Calculated properties

compound & symmetry & system & theory & remark & result \\
\hline
(0001)-oriented alpha-quartz SiO$_2$ substrate with 9.7 geminal surface hydroxyls per nm² & - & ordered monolayer of the aminosilane C15H35NSi (O-H* + R-SiMe2(NMe2) → O-SiMe2R* + HNMe2, R = undecyl) & BEEF-vdW on rev-vdW-DF2 geometries & not checked against measurements; a small difference, which magnifies errors & reaction energy per added molecule (on going from 1.95 to 2.44 per nm², negative if favourable) -0.4 eV; reaction energy per added molecule (on going from 2.44 to 3.25 per nm², negative if favourable) 1.1 eV \\
ruthenium aluminide (RuAl) & #221 & In atom occupying a Ru lattice site (In$_{\mathrm{Ru}}$) & r2SCAN + defect scattering theory & not checked against measurements & residual resistivity in the dilute limit 6.00 μΩ cm per at.% \\
LaF3(0001) & - & ligand transfer F* + SiCl2(CH3)2 → Cl* + SiFCl(CH3)2, which hands Cl to a top La atom (originally bonded to 9 F), 1.33 nm² cell & RPBE//r2SCAN+rVV10 & not checked against measurements & adsorption energy before reaction (negative if bound) 0.27 eV \\
RuCp2 adsorbed on bare NiAl(110) & - & non-dissociative adsorption, θ = 1.08 nm⁻² & r2SCAN+rVV10 & - & net Bader charge on the adsorbate -0.04 e; work function change on adsorption -0.56 eV \\
B-tantalum pentoxide & - & Er atom occupying a Ta lattice site (Er$_{\mathrm{Ta}}$) & r2SCAN with HSE06 band edges + a polaron self-interaction correction & a charge may not be stable & zero phonon line (electron capture at charge -1) 3.56 eV; relaxation energy (electron capture at charge -1) 1.32 eV; mean phonon energy (electron capture at charge -1) 52 meV; lower bound on the Huang Rhys factor (electron capture at charge -1) 25.2; classical barrier to nonradiative capture (electron capture at charge -1) 0.95 eV; emission width at 300 K (electron capture at charge -1) 0.71 eV \\
reaction iPr-dad* → CH3CH(CH3)NCHCNCH(CH3)CH3* + H* on Si-terminated CoSi2(111) & - & iPr-dad: 1,4-diisopropyl-1,4-diazabutadiene & rev-vdW-DF2 & not checked against measurements & reaction energy (each species adsorbed separately) -0.13 eV \\
an isolated pair of neutral He and Te atoms & - & lowest electronic state found, relative to the separate atoms & scalar-relativistic ωB97M-V & not checked against measurements & interaction energy (0.1 Å apart) 6964.3 eV; interaction energy (0.125 Å apart) 4812.6 eV; interaction energy (0.15 Å apart) 3514.9 eV; interaction energy (0.2 Å apart) 2099.3 eV; interaction energy (0.25 Å apart) 1354.9 eV; interaction energy (0.3 Å apart) 905.7 eV \\
gas-phase dissociative ionization e⁻ + SiI(NMe2)2 → SiI(NMe2) + NMe2⁺ + 2 e⁻ & - & - & ωB97M-V//ωB97X-D3(BJ) & not checked against measurements; a ground state's spin is unsure; the ion is taken intact, though it has a lower isomer & thermochemical threshold energy at 0 K 10.73 eV \\
scission of surface-bound Zn(C$_2$H$_5$)$_2$ into surface-bound Zn(C$_2$H$_5$) and C$_2$H$_5$ on Mo(110) predosed with Zn to 14.3 atoms/nm² & - & periodic surface cell of 1.12 square nanometres & rev-vdW-DF2 & - & Zn-C distance in the transition state (breaking bond) 2.52 Å; magnitude of the transition state's imaginary frequency (rigid slab) 42 cm-1; net Bader charge on the adsorbate in the transition state -0.21 e; zero-point correction to the forward barrier 0.00 eV \\
(0001)-oriented wurtzite Al$_{0.67}$Sc$_{0.33}$N between short-circuited tantalum-terminated TaN(111) electrodes & - & ferroelectric: 8 cation layers, single domain, ordering: zigzag minority-cation chains, electrodes: rock-salt TaN strained to the ferroelectric, interfaces: abrupt & PBEsol with a finer k-mesh on r2SCAN+rVV10 geometries & the same calculation in r2SCAN+rVV10 missed its lab check; the electrode is strained by up to 5.4%; a band edge is near the Fermi level in r2SCAN+rVV10, so carriers may spill into the film; includes any change in the interface's bonding & change in the electron barrier on polarization switching (pointing away from the electrode minus toward it) 0.66 eV \\
one K atom on free-standing monolayer 1H-MoS2 with a 21.8° tilt boundary of pentagons and heptagons, with S-S bonds & - & - & rev-vdW-DF2 on r2SCAN+rVV10 geometries & the same calculation in r2SCAN+rVV10 missed its lab check & binding energy (at its deepest site, against the free atom, positive if bound) 2.72 eV; energy relative to the free atom (at the transition state for passing through) 3.81 eV; energy relative to an adatom on the pristine sheet (at its deepest site) -1.10 eV; energy relative to an adatom on the pristine sheet (at the transition state for passing through) 5.42 eV \\
Pca2₁ ZrO$_2$ with 9.38% Ce on the cation sites & - & unstressed, disorder represented by a single Zr$_{29}$Ce$_3$O$_{64}$ quasirandom cell & HSE06 hybrid DFT & not checked against measurements & mean optical permittivity 4.77 \\